Calculated properties

orthorhombic In1 Ti3 [Pmmn], (100) facet, 11.8 Å film; r2SCAN; mean distance to the nearest neighbour: 2.782 Å; distance between the film's outermost nuclei: 9.816 Å; shortest distance between two atoms: 2.652 Å
tetragonal Ni2 Si1 [I4/mmm]; PET-OMat-S (machine-learned potential) (remark: doubtful); elastic constant C44: 70.10 GPa; Poisson's ratio (Hill average): 0.379; longitudinal speed of sound in a polycrystal: 6.198 km/s; transverse speed of sound in a polycrystal: 2.739 km/s; elastic Debye temperature: 397.1 K
In7GaAs5Sb3 [Pm]; HSE06; calculated gap between filled and empty levels: 0.000 eV
orthorhombic Al1 Ga1 K4 Li2 P4 [I222]; PET-OMAD-S (machine-learned potential); volume: 22.6 Å³ per atom
tetragonal As4 Ge1 Sn1 Zn2 [I-4]; r2SCAN+D3(BJ); volume: 23.5 Å³ per atom
tetragonal Al2 As3 In2 P1 [P-4m2], neutral P_In center, 32-atom cell; r2SCANh; calculated gap between filled and empty levels: 0.519 eV
monoclinic Ca1 Mg2 Zn9 [C2/m]; BEEF-vdW (remark: doubtful: it includes the strain energy of another functional's geometry); formation energy: -0.15 eV per atom
orthorhombic Al1 As1 In2 N2 [Imm2], Ge_In center, 1 in 10; PBEsol; substitution energy: 0.73 eV
tetragonal Al1 Pt1 W1 [I-4m2]; WC; density of states within about 0.4 eV of the Fermi level: 0.483 states/eV per atom
cubic Au2 In1 Th1 [Fm-3m]; OFR2 (remark: doubtful); density of states within about 0.2 eV of the Fermi level: 0.447 states/eV per atom; mean Fermi velocity: 8.294 10⁵ m/s
monoclinic Al2 K1 Nb1 O6 [C2/c]; r2SCAN (remark: doubtful); hole mass (harmonic mean over directions): 4.501 m_e
monoclinic Pd4 Sr1 Y3 [Cm]; optB88-vdW (remark: doubtful: it includes the strain energy of another functional's geometry); formation energy: -0.89 eV per atom